{"formula": "a single W adatom on Mo(110) with Ru in a quarter of its top layer", "xc": "transition-state theory on r2SCAN+rVV10", "remark": "not checked against measurements; the added element's arrangement is assumed; the prefactor is assumed, and may be tenfold off", "rate per path of exchange with a surface atom (25 °C) [s⁻¹]": 2.1e-17, "rate per path of exchange with a surface atom (100 °C) [s⁻¹]": 1.4e-11, "rate per path of exchange with a surface atom (250 °C) [s⁻¹]": 6.4e-05, "rate per path of exchange with a surface atom (400 °C) [s⁻¹]": 0.31}
{"formula": "a single V adatom on Fe(100)", "xc": "transition-state theory on r2SCAN+rVV10 with RPBE's prefactor", "remark": "this method missed its lab check on barriers; functionals disagree on its spin; the prefactor is assumed, and may be tenfold off", "rate per path of exchange with a surface atom (25 °C) [s⁻¹]": 0.00014, "rate per path of exchange with a surface atom (100 °C) [s⁻¹]": 0.27, "rate per path of exchange with a surface atom (250 °C) [s⁻¹]": 1500, "rate per path of exchange with a surface atom (400 °C) [s⁻¹]": 170000}
{"formula": "single cobalt adatom on Cu(100) whose surface layer is a quarter Pb", "xc": "transition-state theory on r2SCAN+rVV10", "remark": "not checked against measurements; the adatom is metastable, as it's lower once it enters or rearranges the surface; the added element's arrangement is assumed; the prefactor is assumed, and may be tenfold off", "rate per path of exchange with a surface atom (25 °C) [s⁻¹]": 3.7e+07, "rate per path of exchange with a surface atom (100 °C) [s⁻¹]": 3.7e+08, "rate per path of exchange with a surface atom (250 °C) [s⁻¹]": 5.2e+09, "rate per path of exchange with a surface atom (400 °C) [s⁻¹]": 2.3e+10}
{"formula": "a single Ru adatom on two layers of pseudomorphic Co on Rh(111)", "xc": "transition-state theory on r2SCAN+rVV10 with PBEsol's prefactor", "remark": "not checked against measurements; the search for paths was incomplete; a lower site may have been missed; it's partly embedded in the top layer; functionals disagree on its spin; the added element's arrangement is assumed; the prefactor is assumed, and may be tenfold off", "rate per path of exchange with a surface atom (25 °C) [s⁻¹]": 9200, "rate per path of exchange with a surface atom (100 °C) [s⁻¹]": 500000, "rate per path of exchange with a surface atom (250 °C) [s⁻¹]": 4.7e+07, "rate per path of exchange with a surface atom (400 °C) [s⁻¹]": 5.8e+08}